DFT results

AlB5As6 (Amm2, no. 38), at 1 gigapascals / DFT (LDA) (remark: doubtful) / density of electronic states g(E) within roughly 0.4 eV on either side of the Fermi level: 0.086 states/eV per atom
Ba2InVO6 (P4/mmm) / DFT-PBEsol / volume per atom: 13 Å3/atom
SnMoTe4 (P2/m, no. 10) / vdW-DF / ΔEf: 0.0 eV atom⁻¹
Pd3Pt3GeSi2 (P-6) / MACE-MPA-0 (machine-learned potential) / lowest q = 0 optical phonon frequency ν_opt (minus sign if imaginary): 52.49 cm⁻¹
ScSbTe3, sheet / DFT-PBE / harmonic average of the effective mass of holes over crystal directions: 0.574 m0
Hf3Zr2O4N (R3m, no. 160) / SevenNet-l3i5 (machine-learned potential) / volume per atom: 12 Å3/atom
CoPd (Cmmm, no. 65) / DFT-PBE / computed band gap: 0.0 eV; vs experiment: Pd0.5Co0.5 (alloy): band gap 0 eV (metallic, no gap)
K2CaC2O6 (R-3m, no. 166), uniaxial strain ε = +3% along [1-100] / HSE06@PBE / computed band gap: 6.4 eV
Heusler ZrCu2Al (Fm-3m) / EAM (force field) / lowest q = 0 optical phonon frequency ν_opt (minus sign if imaginary): 156.6 cm⁻¹
Sn2SSe (Pmc21) / r²SCAN+rVV10 / computed band gap: 0.7 eV
AlNbAs2Cl2 (P2/m, no. 10), at 4 gigapascals / r²SCAN+D3(BJ) / longest Al bond length in the first coordination shell: 2.539 Å / relative change in volume ΔV/V0: -8.564 %
WMoS2Se2 (P-6m2), -1.2% biaxial strain in the (0001) plane / rev-vdW-DF2 / strain perpendicular to the (0001) plane: 0.507 %
PdNi3Si4 (Pm), +0.75% biaxial strain in the (001) plane / PET-OMat-S (machine-learned potential) / volume per atom: 13 Å3/atom
FeBiGaO4 (Imma, no. 74) / PBE+U / ΔEf: -1.7 eV atom⁻¹
CuAu-I Ga0.5Al0.5As, uniaxial [001] strain of +2%, laterally clamped / DFT (LDA) (remark: without LO-TO splitting) / highest optical phonon frequency at Γ: 367 cm⁻¹
rock-salt sodium fluoride (Fm-3m, no. 225), (111) biaxial strain, ε∥ = +2%, ε⊥ = 0 / PET-OMat-S+D3(BJ) (machine-learned potential) / strain energy per atom: 3.392 meV atom⁻¹ / average in-plane normal stress (+ tensile, − compressive): 2.140 GPa